Simulation summary

Compound  Symmetry  Case  Theory  Remark  Result
tetragonal HfRuN  P4/nmm, no. 129  -  HSE  -  volume 12.5 Å³/atom
orthorhombic La2In3GaAl4  Amm2, no. 38  -  r²SCAN  -  formation energy -0.38 eV/atom
rhombohedral Ga2Al2P3Sb  R3m, no. 160  [0001], [1-100] shear strain component = +4.5%  SCAN  -  calculated smallest direct gap 0.322 eV
cubic Ti3TaC  Pm-3m, no. 221  -  SevenNet-l3i5 (machine-learned potential)  without LO-TO splitting  highest zone-center phonon 522 cm-1